Computed values

When GdKS4Si [P21] is calculated with r²SCAN+rVV10, the Vzz(K) is 0.89 ×10²¹ V/m², the asymmetry parameter of the electric field gradient at K is 0.36, the absolute value of eQV_zz/h at the potassium nucleus is 1.30 MHz, the highest-frequency K NQR line is 0.666 MHz, the Vzz(Gd) is -7.78 ×10²¹ V/m² and the asymmetry parameter of the electric field gradient at Gd is 0.92.

We ran r²SCAN on Ir2RhZr4 [R-3m] and found that its wavelength of the reflectance dip is 480 nm and its reflectivity at the dip is 40 %.

We ran r²SCAN on BaCa3Ir [P63/mmc] and found that its total magnetic moment per atom is 0.12 μB/atom.

When AlBaIn4Mg2 [R-3m] is calculated with r²SCAN, the absolute value of eQV_zz/h at the magnesium nucleus is 1.51 MHz, the highest-frequency Mg NQR line is 0.454 MHz, the Vzz(Al) is -2.46 ×10²¹ V/m², the asymmetry parameter of the electric field gradient at Al is 0.00, the absolute value of eQV_zz/h at the aluminum nucleus is 8.73 MHz and the highest-frequency Al NQR line is 2.62 MHz.

When Ba7Na3Rh2 [Cmmm] is calculated with r²SCAN, the Vzz(Rh) is 3.65 ×10²¹ V/m² and the asymmetry parameter of the electric field gradient at Rh is 0.12.

We ran r²SCAN shifted to the HSE06 gap on Li2CaPuO6 [R-3] and found that its n(0) is 2.14, its high-frequency dielectric constant ε∞ is 4.58, its refractive index at 589 nm is 2.30, its birefringence in the long-wavelength limit is 0.125, its birefringence at 589 nm is 0.189 and its direct optical absorption onset E_onset at 1 μm⁻¹ is 2.45 eV.

We ran r²SCAN on the 119Sn Mössbauer spectrum of Sc6Sn2As [P-62m] and found that its Sn isomer shift δ (vs. CaSnO3 or SnO2) is 1.76 mm/s, its Mössbauer quadrupole splitting of tin is -0.83 mm/s, its Vzz(Sn) is 10.0 ×10²¹ V/m² and its asymmetry parameter of the electric field gradient at Sn is 0.00.

When MnO6PoRa [P312] is calculated with r²SCAN, the in-plane (ab) hole effective mass is 25 m_e and the hole effective mass along [001] is 20 m_e.

When ScMo3B4 [Amm2] is calculated with r²SCAN, the avg. Bader charge (Sc) is 1.48 e, the avg. Bader charge (Mo) is 0.63 e and the avg. Bader charge (B) is -0.84 e.

We ran r²SCAN shifted to the HSE06 gap on H5NiRb3 [P4/mbm] and found that its ordinary-ray index of refraction at a wavelength of 589 nm is 1.75 and its nc(589 nm) is 1.74.

We ran r²SCAN+rVV10 on CsPbSe4V [P21/m] and found that its number of electrons in occupied 5p states per Cs atom is 6.0, its DOS-weighted average of E − E_VBM over occupied Cs 5p states is -7.74 eV, its number of electrons in occupied 6s states per Pb atom is 1.9, its DOS-weighted average of E − E_VBM over occupied Pb 6s states is -6.86 eV, its number of electrons in occupied 6p states per Pb atom is 1.5 and its number of electrons in occupied 3d states per V atom is 3.8.

When BiGaO5Sr [C2/c] is calculated with HSE, the theoretical min. direct gap is 2.60 eV, the theoretical energy gap including spin-orbit interaction is 2.55 eV and the theoretical SOC-corrected minimum direct gap is 2.63 eV.